Calculated properties

| crystal | system | method | remark | lower estimate of log10 of the relative uptake rate, Ru(0001) vs. SiOCH, at T = 150 °C | lower estimate of log10 of the relative uptake rate, Ru(0001) vs. SiOCH, at T = 250 °C | lower estimate of log10 of the relative uptake rate, Ru(0001) vs. SiOCH, at T = 350 °C | upper limit of log10 of the uptake rate on Ru(0001) over that on SiOCH at 150 °C | upper limit of log10 of the uptake rate on Ru(0001) over that on SiOCH at 250 °C | upper limit of log10 of the uptake rate on Ru(0001) over that on SiOCH at 350 °C |
|---|---|---|---|---|---|---|---|---|---|
| bare Ru(0001) versus methylated amorphous SiO2 (a model of SiOCH), with 2.8 Si-CH3 and 1.4 OH per nm² | initial uptake of (benzene)(1,3-cyclohexadiene)ruthenium after the inhibitor aniline (100 Pa; a full layer wherever it stays), precursor at 10 Pa | transition-state theory on rev-vdW-DF2//r2SCAN+rVV10 (no better than guessing on published processes) | this method missed its lab check on sticking probabilities; first steps on ideal surfaces, not a film's selectivity; one patch of a glass that a learned potential made; the limits are for a further step that takes 1 s or no time; the slab may have a lower form; this approach missed its lab check on selectivity; uptake on Ru(0001) is rough; uptake on SiOCH is rough | 5.8 | 4.9 | 4.3 | 9.1 | 10.1 | 10.8 |